Compound  Space group  Case  Functional  Remark  Surface energy [J/m²]
(11-20) intermetallic TiAl surface  No. 187  8.5 Å thick film  PBEsol  -  1.68
fluorite-type CoSi2  Fm-3m  (111) surface, 18.4 Å film  revPBE  doubtful: it includes the strain energy of another functional's geometry  1.45